DFT results

formula, symmetry, system, functional, remark, result
K2SnBr6, Fm-3m, under 2 GPa, SCAN, -, calculated band gap 1.14 eV
LiBrF, I4/mmm, -, HSE03, -, calculated band gap 1.20 eV
ordered Sc0.5In0.5N, P-3m1, -, PET-OMat-S (machine-learned potential), -, shear modulus (VRH average) 110.7 GPa; Young's modulus E in the Hill approximation 274.9 GPa; highest Gamma-point phonon wavenumber of the calculated cell 605.9 cm^-1; total energy with respect to the P3m1-ordered phase -9.144 meV per atom
Na2ZnSiO4, Pc, -, GLLB-SC, -, calculated lowest direct bandgap 6.775 eV
ZrTi3O8, C222, "-2.4% uniaxial strain along [001], other dimensions held", GGA-PBE, -, mean nearest-neighbour (NN) spacing 1.935 Å; min. Ti–1NN distance 1.908 Å; largest Ti–ligand distance in the first coordination shell 2.081 Å
Li2CoCl4, Cmmm, -, HSE, "doubtful: the run may have ended in a false, metastable or unconverged electronic or spin state", calculated band gap 3.54 eV
Pt2Ni2GeSi3, Pm, "(001) biaxial strain, ε = +1.6%", PET-OMat-S (machine-learned potential), -, atomic volume 14.3 Å³/atom
Y2Sc3N5, C2/m, "(100) biaxial strain, ε = +2%", PET-MAD-S 1.6+D3(BJ) (machine-learned potential), -, ΔE vs. the undeformed cell 12.05 meV per atom; mean in-plane normal stress in the tension-positive convention 7.428 GPa
NbWO4, Pmn2_1, -, r²SCAN, -, DOS near EF (about ±0.4 eV) 0.406 states/eV per atom
ordered GaP0.75As0.25, Amm2, under 3 GPa, GFN1-xTB (tight binding), -, atomic volume 21.9 Å³/atom
RhAg2Cu2Al5, Cm, +3% shear strain between [001] and [010], SevenNet-l3i5 (machine-learned potential), -, ΔE vs. the undeformed cell 0.873 meV per atom; τ_shear 0.573 GPa
TiHfCSi, R3m, -, SevenNet-l3i5 (machine-learned potential), -, softest optical mode frequency at q = 0 (negative if unstable) 157.9 cm^-1